Calculated properties

formula & system & functional & remark & result \\
\hline
the gas-phase reaction [CdI2]2 → 2 CdI2 & - & a collision-limit estimate on PBE0-D3(BJ) & not checked against measurements & log₁₀ of the upper-bound high-pressure-limit rate coefficient in s⁻¹ at 200 °C 7.1; log₁₀ of the upper-bound high-pressure-limit rate coefficient in s⁻¹ at 300 °C 8.7; log₁₀ of the upper-bound high-pressure-limit rate coefficient in s⁻¹ at 400 °C 9.9 \\
monoclinic Hf$_{0.5}$Zr$_{0.5}$O$_2$, space group P21/c, with Y on 12.5% and Ta on 12.5% of cation sites & stress-free, one quasi-random Hf12Zr12Y4Ta4O64 cell & r²SCAN & not checked against measurements & energy relative to the polar o-phase (Pca2_1) -37.5 meV per formula unit \\
Sr$_3$Ti$_2$O$_7$ in the Ruddlesden-Popper structure with lanthanum on strontium sites and scandium on titanium sites (2 La and 2 Sc in 2 formula units) & lowest arrangement found, stress-free, space group P-1, the ideal Ruddlesden-Popper cell's axes a ≤ b & r2SCAN+rVV10 & this method missed its lab check & soft-mode wavenumber along a 44 cm⁻¹; soft-mode frequency along the b axis 44 cm⁻¹; frequency of the soft mode polarized along c 143 cm⁻¹; fraction of the a-axis ionic permittivity due to the soft mode 0.41; soft-mode fraction of the ionic dielectric constant along b 0.38; soft-mode fraction of the ionic dielectric tensor component ε$_{ion}$,cc 0.12 \\
gaseous GeH(SiH3)⁺ & doublet, rearranged, cation of: hydrido(silyl)germanium & ωB97X-D3(BJ) & - & shortest d(Ge–H) 1.989 angstrom; Ge–Si separation 2.677 angstrom \\